Computed values

[r2SCAN+rVV10] orthorhombic Na₂PtSe₂ [Cmc2₁]: magnetic moment = 0.00 μB/atom
[r²SCAN] orthorhombic HfBe [Cmcm]: mean atomic volume = 15.5 Å^3/atom
[r2SCAN+rVV10] rhombohedral In₂SCl₃ [R3̄m]: magnetic moment = 0.00 μB/atom
[r²SCAN] orthorhombic K₄MgGa₅ [Imm2]: magnetic moment = 0.00 μB/atom
[r2SCAN, of the electrons alone, at long wavelengths] monoclinic LaAg(IO₃)₄ [Cc]: linear birefringence = 0.066, refraction index = 1.982
[r2SCAN+rVV10] orthorhombic ordered Ta₀.₅Nb₀.₅O₂ [Cmmm]: mean atomic volume = 11.7 Å^3/atom
[r2SCAN, from the optical spectrum] cubic LuPt₂ [Fd3̄m]: free-carrier plasma frequency ωp = 4.09 eV
[GGA-PBEsol] orthorhombic Be₂ThB₂O₇ [Pmn2₁]: ρ = 6.40 g/cc